{"formula": "amorphous Ga-Zn oxide (Ga:Zn = 2:1)", "case": "O atom (bonded to 2 Ga at 1.83 to 1.86 Å), defect-free, quenched sample 6", "xc": "LAK on r²SCAN geometries", "remark": "such values missed their lab check; a learned potential made the glass", "C_Q (e²qQ/h) of ¹⁷O [MHz]": -3.59}